Computed values

B3P2Sb in Imm2 / revPBE+D3(BJ) / computed band gap 0.63 eV
orthorhombic LiGaAsCl in I2_12_12_1 / r2SCAN / computed band gap 1.46 eV